Computed values

TS for cleavage of the W-O bond of the WO3 cluster model WO2(OH)-OWO2OH by acid hydrolysis with aqueous H3O⁺, 6 further explicit waters, etchant at 1 mol/L, hydrolysis; at this point: W-O breaks | ωB97M-V/SMD//B3LYP-D4 | W–O(leaving group) Wiberg bond index 0.05 | central W atomic charge (IAO) 2.10 e | net atomic charge of the leaving O from IAO population analysis -0.69 e